ZrSn3S8, isolated sheet, +1.5% uniaxial strain in its plane, at right angles to a shortest lattice vector, other dimensions held by PBE0@PBE => electron affinity 5.34 eV
CdF2, isolated sheet by HSEsol => electron affinity 4.57 eV
SnO2, isolated sheet by PBE => electron affinity 5.76 eV
Hg3Pb2SiCl18, isolated sheet by HSE06@PBE => electron affinity 5.95 eV
RuMnCl6, sheet by RPBE (remark: doubtful) => electron affinity 5.72 eV
Bi2Br3I3, isolated sheet by r2SCAN (remark: doubtful) => electron affinity 4.01 eV
ZrSSe, isolated sheet by PBE (remark: doubtful) => electron affinity 5.10 eV
PbSnO2, isolated sheet, +0.8% biaxial strain in its plane by WC => electron affinity 1.96 eV
WSeTe, isolated sheet by PBE (remark: doubtful) => electron affinity 3.12 eV
Bi5SbS9, sheet, +3% biaxial strain in its plane by HSE03 => electron affinity 5.54 eV
Hf2Se3S, isolated sheet, +1.6% uniaxial strain along a shortest lattice vector by PBEsol => electron affinity 5.10 eV
CdSn3O4, isolated sheet, -2% uniaxial strain in its plane, at right angles to a shortest lattice vector by PBEsol (remark: doubtful) => electron affinity 2.84 eV
SbAsN2, isolated sheet, +0.75% biaxial strain in its plane by HSE06@PBE => electron affinity 2.74 eV
BaGeO2, isolated sheet, on the lattice of PbGeO2 by r2SCAN => electron affinity 0.59 eV
GaAsP2, sheet by PBEsol (remark: doubtful) => electron affinity 5.14 eV
GeSb2S4, isolated sheet, -2.4% uniaxial strain in its plane, at right angles to a shortest lattice vector by r2SCAN+rVV10 (remark: doubtful) => electron affinity 4.76 eV
WSe2, isolated sheet by PBE => electron affinity 3.55 eV
As2Se3, isolated sheet, +1.6% uniaxial strain along a shortest lattice vector by r2SCAN (remark: doubtful: it relaxed to a cell whose proportions differ from the given one's by over 8%) => electron affinity 3.58 eV
HfSn2S5Se, sheet by SCAN (remark: doubtful) => electron affinity 5.63 eV
SnSSe, isolated sheet by HSE06@PBE (remark: doubtful: the step to a band edge, which was taken from another method's bands, may not hold here) => electron affinity 5.47 eV
WMoO6, isolated sheet, -2.4% uniaxial strain along a shortest lattice vector by r2SCAN (remark: doubtful) => electron affinity 6.85 eV
Mo2S3Se, isolated sheet by PBEsol (remark: doubtful) => electron affinity 3.88 eV
PbCl2, isolated sheet, +1.5% biaxial strain in its plane by PBEsol => electron affinity 4.30 eV
Sb2Te3, sheet by r2SCAN+SOC => electron affinity 4.54 eV